Calculated properties

compound & symmetry & method & result \\
\hline
LiGeSbTe3 & Cm & HSE06 & calculated least direct gap 0.40 eV; calculated band gap with spin-orbit coupling 0.12 eV \\
Gd$_2$W$_2$O$_9$ & P2$_1$/c & r2SCAN & free energy of adsorbed OH 1.72 eV; overpotential of oxygen evolution 1.30 V; free energy of the step from OH to O 2.53 eV; distance from 1.6 eV of the free energy of the step from OH to O 0.93 eV \\
MnFe4 & Fmmm & r2SCAN & volume 12.1 Å³ per atom \\
(110) FeCo$_2$ surface & P4/mmm & r2SCAN & work function 4.87 eV \\
Dy$_4$Se$_7$ & P$\bar{4}$m2 & r2SCAN & formation energy -1.95 eV per atom \\
(10$\bar{1}$1) AlB2-type zirconium diboride surface & - & r²SCAN+rVV10 & surface energy 3.23 J/m² \\
Sc15PdGe32 & Cm & r2SCAN & magnetic moment 0.00 μB per atom \\
BTe & P6$_3$/mmc & r²SCAN+rVV10 & magnetic moment 0.00 μB per atom \\
Mn$_3$Ni$_5$ & P4/mmm & r2SCAN & largest atomic moment 3.58 μB; magnetisation 0.75 T; size of the spin polarisation at Fermi level 43 %; lead of parallel spins over the best other order -84 meV per magnetic atom \\
(100) B1 tantalum carbide surface & - & r2SCAN & adsorption energy of whole H2 in r2SCAN -0.09 eV \\
Eu3NbO6 & P21/c & r2SCAN & elongation of the equilibrium shape 1.01; flatness of the equilibrium shape 1.03; share of the equilibrium shape on its main form of face 28 %; mean surface energy of the equilibrium shape 0.994 J/m²; formation energy of a 5 nm particle -3.132 eV per atom; sphericity of the equilibrium shape 0.93 \\
Ag3SbO4 & P4122 & r2SCAN & calculated least direct gap 0.61 eV; calculated band gap with spin-orbit coupling 0.23 eV \\
Y$_{12}$In$_{11}$AlS$_{36}$ & Pm & HSE06+D3 & calculated band gap 3.01 eV \\
Hf$_5$Ru$_3$ & P4/mmm & r2SCAN & formation energy -0.60 eV per atom \\
(110) Sc$_3$TiNi$_4$ surface & P4/mmm & the study of adsorption in HSE06+D4 (starting from r²SCAN's structures) & adsorption energy of O by HSE06+D4 -2.67 eV \\
Ba2TaN3 & C2/c & HSE06 & calculated band gap 2.98 eV \\